{"formula": "RuBa3LiO6", "sg": "R-3c", "xc": "r2SCAN", "ΔH_f [eV/atom]": -2.38}
{"formula": "Ca6N3IF2", "sg": "P-3m1", "xc": "r2SCAN", "ΔH_f [eV/atom]": -1.94}
{"formula": "ScLi2Cl5", "sg": "Cmcm", "xc": "r2SCAN", "ΔH_f [eV/atom]": -2.20}
{"formula": "Rb3NaSe2", "sg": "Ibam", "xc": "r²SCAN+rVV10", "ΔH_f [eV/atom]": -1.25}
{"formula": "CoCrNb", "sg": "Amm2", "xc": "r2SCAN", "ΔH_f [eV/atom]": 0.04}
{"formula": "Ti13Ir8Al9", "sg": "R3m", "xc": "r2SCAN", "ΔH_f [eV/atom]": -0.92}
{"formula": "PtSrGeO6", "sg": "P-31c", "xc": "r2SCAN", "ΔH_f [eV/atom]": -1.52}
{"formula": "SnGa2LiBr5", "sg": "Cmc21", "xc": "r²SCAN+rVV10", "ΔH_f [eV/atom]": -0.86}
{"formula": "Ni3Cu3Se8", "sg": "R-3m", "xc": "r2SCAN", "ΔH_f [eV/atom]": -0.27}
{"formula": "Nd2US5", "sg": "Pnma", "xc": "r2SCAN", "ΔH_f [eV/atom]": -2.21}
{"formula": "Ga2Ni3Mg", "sg": "P63/mmc", "xc": "r2SCAN", "ΔH_f [eV/atom]": -0.36}
{"formula": "Bi2Mo3O16Te2", "sg": "C2/c", "xc": "r2SCAN", "ΔH_f [eV/atom]": -1.70}
{"formula": "H3OF", "sg": "Pnma", "xc": "r²SCAN+rVV10", "ΔH_f [eV/atom]": -1.36}
{"formula": "Al2Fe15Y2", "sg": "R-3m", "xc": "r2SCAN", "ΔH_f [eV/atom]": -0.04}
{"formula": "CsSrVBr6", "sg": "P312", "xc": "r²SCAN+U+rVV10", "ΔH_f [eV/atom]": -1.68}
{"formula": "YSrNaBr6", "sg": "P-31c", "xc": "r²SCAN+rVV10", "ΔH_f [eV/atom]": -2.13}
{"formula": "Sc8PTe3S3", "sg": "R-3m", "xc": "r2SCAN", "ΔH_f [eV/atom]": -1.58}
{"formula": "AlZnZrMg", "sg": "Pmmm", "xc": "r2SCAN", "ΔH_f [eV/atom]": -0.33}
{"formula": "WNb2Se2S4", "sg": "Cm", "xc": "r²SCAN+rVV10", "ΔH_f [eV/atom]": -1.02}
{"formula": "Ba2CeCo2O6", "sg": "C2/m", "xc": "r²SCAN+U", "ΔH_f [eV/atom]": -2.50}
{"formula": "Ga2NiZr", "sg": "Cmcm", "xc": "r2SCAN", "ΔH_f [eV/atom]": -0.64}
{"formula": "Pa2MnSe6", "sg": "P21/c", "xc": "r2SCAN", "ΔH_f [eV/atom]": -1.37}
{"formula": "Pd9TiTe2", "sg": "P4/mmm", "xc": "r2SCAN", "ΔH_f [eV/atom]": -0.34}
{"formula": "Mg4RuPtSi2", "sg": "P-6m2", "xc": "r2SCAN", "ΔH_f [eV/atom]": -0.54}